First-principles data

1. S substituting for Si at the (112)[1-10] symmetric tilt grain boundary in C11b MoSi2, most stable site, one solute atom per 0.82 nm²: r2SCAN d_min(S-Si) at the S solute 2.12 Å, d_min(S-Mo) at the S solute 2.47 Å, QTAIM charge of the S solute -1.28 e, Voronoi volume of the S solute 14.3 Å^3
2. S substituting for Mo at the coincidence interface of tetragonal MoSi2(110) with Si-terminated 3C-SiC(111), most stable site, one solute atom per 0.71 nm², matched at 4:9 surface cells, rotated by 0.1°, SiC strained by -2% and -2.3%: r2SCAN (remark: an idealized interface, with no sites tried inside the SiC) d_min(S-Si) at the S solute 2.17 Å, d_min(S-C) at the S solute 2.90 Å, QTAIM charge of the S solute -1.57 e, Voronoi volume of the S solute 15.6 Å^3
3. S in place of Co at the CoAl(110) / 3C-SiC(111) (Si-terminated) coincidence interface, most stable site, one solute atom per 0.90 nm², matched at 8:11 surface cells, rotated by 12.4°, SiC strained by 3.1% and -3.3%: r2SCAN (remark: an idealized interface, with no sites tried inside the SiC; the host has moments that may be an artifact; the interface was relaxed in a higher electronic state) d_min(S-Si) at the S solute 2.11 Å, d_min(S-Al) at the S solute 2.21 Å, d_min(S-Co) at the S solute 2.24 Å, d_min(S-C) at the S solute 2.88 Å, QTAIM charge of the S solute -1.70 e, Hirshfeld magnetic moment of the S solute 0.00 μB